Crystal  Symmetry  Case  Method  Remark  Result
BaCaGe  Pnma, orthorhombic  (100) face, 8.5 Å slab  r2SCAN+SOC  doubtful: it includes the strain energy of another functional's geometry  surface energy per unit area 0.90 J/m2
RbNaCuP  P21/m, monoclinic  neutral phosphorus vacancy (V_P), relative to the pure elements, supercell of 32 atoms  r2SCAN+D3(BJ)-ATM  doubtful: it includes the strain energy of another functional's geometry  defect formation enthalpy ΔH_f 3.74 eV
Rb2HfClBr5  I4mm  Te substituting for Br (5-fold site), 1 in 20  TM  -  total magnetization of the cell 1 Bohr magnetons; largest on-site spin moment 0.435 Bohr magnetons
Ti2Fe3Pt4  C2/m  (001) surface, 15.3 Å film  DFT-PBEsol  -  electron work function 4.41 eV
Fe7B3  P63mc, hexagonal  boron-site phosphorus (P_B), 1 out of 12  DFT-HSE06  doubtful: it includes the strain energy of another functional's geometry  substitutional energy -0.03 eV
Pd4NiAl5  P4/mmm, tetragonal  -  SevenNet-0 (machine-learned potential)  without LO-TO splitting  ω_max(Γ) 353 1/cm
Nb3CN2  Immm, orthorhombic  -  DFT-r2SCAN  -  calculated bandgap energy 0.00 eV
CaMgLa2  P4mm, tetragonal  -  DFT-r2SCAN  -  lattice constant a 3.758 Å; lattice parameter c 9.993 Å